Simulation summary

Calculations on the orthorhombic Sr2Ni3 (100) surface in Immm, #71 (6.3 Å film) with BLYP yield a surface energy of 0.97 J/m2.

With r2SCAN+D3(BJ), we obtain for a neutral S-on-Sn antisite (next to 3 S and 3 Se) in SnGeSSe3 in P3m1 (36-atom cell) a mean outward shift of the defect site's first shell of neighbours of -0.071 Å and a largest shift of a host atom of 0.160 Å.

With r2SCAN, we obtain for the monoclinic Ca4PdIn (001) surface in C2/c, #15 (8.4 Å film) a work function of 2.87 eV.

Calculations on the (100) surface of BeZnS2 in Pna21 (12.4 Å film) with HSE06 yield a calculated band gap of 4.31 eV.

With OFR2, we obtain for a neutral Y interstitial in Mg3Y3CuZnGa in P3 (27-atom cell, from the pure elements) (remark: doubtful: it includes the strain energy of another functional's geometry) a formation energy of 2.95 eV.

Calculations on the trigonal Ta2W3Mo4 (11-20) surface in P-3m1, #164 (8.9 Å film) with PBEsol yield a density of states within about 0.2 eV of the Fermi level of 0.718 states/eV per atom.

With PET-OMAD-S (machine-learned potential), we obtain for the rhombohedral CdIn4As4Se (11-20) surface in R3m, #160 (6.5 Å film) a surface energy of 0.52 J/m2.

With LDA, we obtain for monoclinic Li2ZnSiS4 in C2, #5 a volume of 18.6 Å³/atom.

With PBEsol, we obtain for HfFeGe in P4/nmm (remark: without LO-TO splitting) a highest zone-center phonon frequency of 308 cm-1.

Calculations on the Ga_In defect in cubic Mg7In in Fm-3m, #225 (1 in 8) with r2SCAN yield a lattice constant a of 8.953 Å, a mean distance from the doped site to its 12 nearest neighbours of 3.119 Å and a change in volume per atom of -0.581 %.

With r2SCAN, we obtain for the rhombohedral MnHgSe2 (11-20) surface in R-3m, #166 (8.4 Å film) a mean distance to the nearest neighbour of 2.625 Å, a distance between the film's outermost nuclei of 7.414 Å and a shortest distance between two atoms of 2.358 Å.

Calculations on the Al_Si defect in tetragonal V5RuSi2 in P-4m2, #115 (1 in 8) with PBEsol yield a substitution energy of 1.26 eV.